DFT results

With OFR2, we obtain for AgPdSn intermetallic (space group Imm2) an average DOS within approximately ±0.2 eV of the Fermi level of 0.305 states/eV per atom and a ⟨vF⟩ of 9.865 10⁵ m/s. Calculations on ScMnNiPt intermetallic (space group F-43m) (at the lattice parameters of ScMnRhPt) with r²SCAN+SOC yield an average DOS within approximately ±0.2 eV of the Fermi level of 0.641 states/eV per atom, a largest local spin magnetic moment μ_spin of 4.117 μB and a largest magnitude of the atomic orbital moment μL of 0.048 μB. Calculations on Li2PtIn intermetallic (space group F-43m) with HSE12 yield an average DOS within approximately ±0.2 eV of the Fermi level of 0.286 states/eV per atom and a ⟨vF⟩ of 11.14 10⁵ m/s. Calculations on CuAuSn intermetallic (space group R-3m) (at the lattice parameters of CuInSn) with DFT (PBEsol) yield an average DOS within approximately ±0.2 eV of the Fermi level of 0.390 states/eV per atom, a direction-averaged ωp of 6.731 eV, an in-plane Drude plasma frequency of 7.181 eV, an intraband plasma energy for polarisation parallel to the c axis of 5.724 eV, a direction-averaged resistivity scaling figure of merit (ρ0λ) of 11.03 10⁻¹⁶ Ω m² and a product of resistivity and electron mean free path in the ab plane of 9.884 10⁻¹⁶ Ω m². With MS0, we obtain for Sc4As3Te (space group Cmmm) an average DOS within approximately ±0.2 eV of the Fermi level of 0.257 states/eV per atom. With HSE06 hybrid DFT, we obtain for IrRhCdGa intermetallic (space group F-43m) an average DOS within approximately ±0.2 eV of the Fermi level of 0.229 states/eV per atom, a ⟨vF⟩ of 9.983 10⁵ m/s, a G_VRH of 69.25 GPa, an E_VRH of 186.2 GPa, a C11 of 281.8 GPa and a C12 of 158.5 GPa. Calculations on LaMnGa intermetallic (space group P4/nmm) with HSE06 hybrid DFT (remark: not the ground state) yield an average DOS within approximately ±0.2 eV of the Fermi level of 0.594 states/eV per atom, a degree of spin polarisation around EF of -0.24 % and a largest local spin magnetic moment μ_spin of 4.439 μB. Calculations on NbCoGa2 intermetallic (space group P4/mmm) with HSE06 hybrid DFT yield an average DOS within approximately ±0.2 eV of the Fermi level of 0.303 states/eV per atom, a degree of spin polarisation around EF of -35.27 % and a largest local spin magnetic moment μ_spin of 1.339 μB.